| Formula | Space group | System | Method | Remark | Energy of substitution [eV] |
|---|---|---|---|---|---|
| Bi₂Sb₄Te₉ | P3m1, No. 156 | Sn replacing Sb (Sn_Sb) (site 2 of 4), 1 in 12 | vdW-DF-C09 | - | -0.20 |
| chalcostibite CuSbS2 | Pnma | V substituting for Cu, 1 in 8 | N12 | doubtful: it includes the strain energy of another functional's geometry | 0.79 |
| CaLaPt₄Sn₂ | P6̄m2, No. 187 | In replacing Sn (In_Sn), 1 in 8 | optB86b-vdW | doubtful: it includes the strain energy of another functional's geometry | 0.22 |
| Ga7P5Sb2 | Cm | Zn substituting for Ga (site 3 of 7), 1 in 21 | MACE-MPA-0 (machine-learned potential) | - | 0.07 |
| pyrite-type palladium pernitride | - | Y replacing Pd (Y_Pd), 1 in 8 | PBEsol | doubtful | -3.09 |
| ordered In₀.₇₅Ga₀.₂₅Bi | P4̄3m, No. 215 | Sn replacing Ga (Sn_Ga), 1 in 4 | r2SCAN+SOC | doubtful: it includes the strain energy of another functional's geometry | 0.02 |
| delta-Pd₂Al₃ | P3̄m1, No. 164 | Nb replacing Pd (Nb_Pd), 1 in 18 | HSE06 | - | 4.03 |
| Ta₃WO₆ | R3, No. 146 | Hf replacing Ta (Hf_Ta) (site 3 of 3), 1 in 12 | PET-OMAD-S (machine-learned potential) | - | -1.51 |